At the r²SCAN level, Cu₃HfTe₄ (P4̄3m) shows an average screening contribution to the Te 3d5/2 shift of 0.48 eV.
According to r²SCAN, CuNbTe₂ (P6₃mc) (element: Te) has an average screening contribution to the Te 3d5/2 shift of 0.70 eV.